Simulation summary

1. amorphous Al2O3, one triplet O2 molecule: transition-state theory on rev-vdW-DF2 on r²SCAN+rVV10 geometries (remark: not checked against measurements; a learned potential made the glass; the search can miss sites where the gas takes an electron or reacts; for the intact gas, which may also react with the glass; uncertain by an order of magnitude or more; a real film may be far more permeable; in some cells the gas reacts beyond the saddle, or the gas is partly an ion, which semilocal DFT favours, or some of the gas's spin passes to the glass, or a lower path may be missing, or what the saddle joins is unconfirmed, or the barrier is only a lower bound for its path, or the top is approximate, as no saddle converged, or the gas only turns or shifts at the saddle) log10 of the permeation coefficient in mol/(m·s·Pa) (low-pressure limit, 25 °C, median of 5 cells) -87.4, log10 of the permeation coefficient in mol/(m·s·Pa) (low-pressure limit, 200 °C, median of 5 cells) -61.0, log10 of the permeation coefficient in mol/(m·s·Pa) (low-pressure limit, 400 °C, median of 5 cells) -47.6
2. gaseous In(OiPr)2, name: diisopropoxoindium: G0W0@ωB97X-D3(BJ)//ωB97X-D3(BJ) (remark: not checked against measurements) IE of occupied level 13, numbered from the top with degenerate levels merged 14.6 eV, IE of occupied level 14, numbered from the top with degenerate levels merged 15.0 eV, IE of occupied level 15, numbered from the top with degenerate levels merged 15.4 eV, IE of occupied level 16, numbered from the top with degenerate levels merged 15.9 eV, IE of occupied level 17, numbered from the top with degenerate levels merged 18.8 eV, IE of occupied level 18, numbered from the top with degenerate levels merged 19.1 eV
3. Pt2Si (diplatinum silicide) in I4/mmm, free-standing (001) slab, 1.29 nm thick,, 9 atomic layers, Si-terminated on both sides, T = 300 K, transport along [110]: RPBE on rescaled r²SCAN geometries (remark: not checked against measurements) ballistic-limit G/W 7.07 G₀/nm, conductance per unit cross-section in the ballistic limit 0.419 ×10¹⁵ S/m², ballistic conductance per unit area relative to bulk 0.786, ratio of electrical conductivity to that of the bulk for a common constant relaxation time 0.517
4. α-cristobalite SiO2(101) with a trimethylsiloxy grafting density of 2.4 nm⁻² and 2.4 OH groups per nm², band of the antisymmetric Si-C stretch of CH3 bonded to Si (mixed with the rock of CH3 bonded to Si; 3 modes per cell), A_cell = 1.6 nm²: r²SCAN+rVV10 (remark: such values missed their lab check in r2SCAN+rVV10; one of several forms of this termination; less sure, as it couples to atoms that were held) lower end of the band's harmonic frequency range 681 cm-1, position of the band's highest-lying mode in the harmonic approximation 714 cm-1
5. interfacial Sb in Mo(110)/bcc Ta(110) matched in a coincidence cell, 0.63 nm² of interface per solute atom, supercell with 9:8 surface cells, rotation angle 19.5°, in-plane strains in Ta of 1.1% and 1.1%: DFT (PBEsol) (remark: the same calculation in r2SCAN missed its lab check; an idealized interface, with no sites tried inside the Ta; an atom of the conductor has entered the other material) Rice-Wang ΔW_sep per solute, solute retained on the cleaved Ta surface (< 0 embrittling) -3.34 eV
6. the gas-phase insertion TaI5 + SiHCl → Ta(SiHClI)I4: PBE0-D3(BJ)//ωB97X-D3(BJ) (remark: the same calculation in ωB97M-V missed its lab check on transition metals' reaction enthalpies; the bond is only partly broken in the product) molar reaction enthalpy ΔrH at T = 298 K -208.0 kJ mol⁻¹
7. gaseous SnF2(NH2), name: amidodifluorotin: G0W0@ωB97X-D3(BJ)//ωB97X-D3(BJ) (remark: not checked against measurements) IE of occupied level 7, numbered from the top with degenerate levels merged 14.7 eV, IE of occupied level 8, numbered from the top with degenerate levels merged 14.8 eV, IE of occupied level 9, numbered from the top with degenerate levels merged 15.1 eV, IE of occupied level 10, numbered from the top with degenerate levels merged 15.2 eV, IE of occupied level 11, numbered from the top with degenerate levels merged 17.3 eV, IE of occupied level 12, numbered from the top with degenerate levels merged 17.3 eV
8. short-circuited Ni(001)/PbZr0.5Ti0.5O3(001)/Ni(001) capacitor with a tetragonal P4mm film, 16 cation planes thick, ending in (Zr,Ti)O2 below and PbO above, ordered alloy, fcc Ni strained to fit the film, single domain, polarized away from the top interface: PBEsol on r²SCAN+rVV10 geometries (remark: the same calculation in HSE06 missed its lab check; an interface reacted; carriers spilled into the film in r2SCAN+rVV10, so barriers and fields reflect a pinned band edge, not the interface) electron barrier height for polarization directed away from the interface 0.97 eV, electron Schottky barrier height with polarization pointing toward the interface -0.21 eV, Schottky barrier for holes ΦBp (P away from the contact) 1.44 eV, hole injection barrier at the electrode to which the polarization points 2.61 eV
9. amorphous SiO2 with an amorphous HfO2 overlayer, O atom (bonded to 1 O at 1.45 Å and 3 Hf at 2.19 to 2.27 Å; bonded to the added O; 3.0 Å into the amorphous HfO2 from the interface) at interstitial O (charge 0; 3.4 Å into the amorphous HfO2 from the interface) in a stack: HSE06 ΔSCF (remark: atoms' shifts narrowly missed their lab check; one small model of the interface) O 1s chemical shift from the average binding energy in the bulk-like region of the amorphous HfO2 in the absence of the defect 2.76 eV
10. hydroxyl-covered anatase TiO2(001) with a terminal OH density of 4.7 × 10¹⁴ cm⁻², surface Ti atom (bonded to 5 O, and to O of the adsorbate; 1.5 Å below the adsorbate-free surface's top heavy atom) beside adsorbed atomic O, adsorbed at an areal density of 0.78/nm²: PBEsol ΔSCF on r²SCAN+rVV10 geometries (remark: the real surface's full reconstruction is left out; a bond of the surface opens; less sure for a transition metal in a compound) Ti 2p3/2 binding energy shift relative to the substrate peak -0.31 eV
11. PtAl2 (platinum dialuminide) in Fm-3m, Cr(Pt) defect, rich limits from the elemental reference phases or the onset of spontaneous vacancy formation, neglecting secondary compound phases: DFT (r2SCAN) (remark: not checked against measurements) defect formation energy of dissolved Cr, Pt-rich chemical potentials, bulk Cr reference 4.16 eV, defect formation energy of dissolved Cr, Al-rich chemical potentials, bulk Cr reference 1.26 eV
12. amorphous In-Ga-Zn-O (In:Ga:Zn = 3:2:1), In atom (bonded to 6 O; 3.67 Å from the defect) at an O vacancy with one H 2.3 Å away (charge -1; as H on metal; the missing O was bonded to 2 In and 2 Ga; the metals nearest to the vacant site are In at 1.8 Å, Ga at 2.2 Å, In at 2.4 Å, Ga at 2.4 Å and In at 2.8 Å): DFT (r2SCAN) (remark: such values missed their lab check, which had only other elements; a learned potential made the glass; metals trap two of the electrons, and in HSE06 such forms are almost never as stable as charge +1) nuclear quadrupole interaction constant C_Q(¹¹⁵In) 120 MHz, asymmetry ηQ of the quadrupole coupling tensor 0.56
13. missing C atom near the Al2O3/4H-SiC(0001) interface, Al2O3 on silicon-face (0001) 4H-SiC, site in the SiC 1.4 Å away from interface 1, with 4 nearest-neighbour Si: TASK (remark: one site in one model; a metastable level in HSE06; the defect moves or rebonds away from this site; the same calculation in HSE06 missed its lab check) Fermi level above the 4H-SiC VBM at which charge states +2 and +1 have equal formation energy 1.75 eV, Fermi level above the 4H-SiC VBM at which charge states +1 and 0 have equal formation energy 1.26 eV
14. amorphous In-Ga oxide (In:Ga = 3:1), O atom (bonded to 4 In; 3.51 Å from the defect) at an O vacancy (charge 0; the missing O was bonded to 2 In and 2 Ga; nearest metals Ga at 1.5 Å, Ga at 1.7 Å, In at 2.5 Å, In at 2.7 Å and In at 3.6 Å): DFT (r2SCAN) (remark: such values missed their lab check; a learned potential made the glass) ¹⁷O QCC (C_Q) -1.61 MHz, asymmetry ηQ of the quadrupole coupling tensor 0.31
15. reaction Ru(EtCp)(dmpd)* → Ru(CH3C(CH2)CHC(CH2)CH2)(EtCp)* + H* on Ru(10-15) precovered with 11.8 H per nm², 1.69 nm² cell, dmpd: 2,4-dimethylpentadienyl: harmonic transition-state theory on RPBE//rev-vdW-DF2 (remark: may be too fast, as any rise to the separated fragments isn't counted) log10 of the reactive sticking coefficient at 300 °C, neglecting site blocking by the layer -14.2
16. TiSi (titanium monosilicide) in Pnma, Ag diffusing by the vacancy mechanism, on the Si site, paired with a V_Si, axes b < c < a: DFT (r2SCAN) (remark: not checked against measurements; an upper bound; activation energies built on it missed their lab check) migration energy along [100] 3.05 eV, upper limit on the migration energy for diffusion in all three dimensions 3.08 eV, E_saddle,max (solute hops) − E_min (solute–vacancy pair) 2.51 eV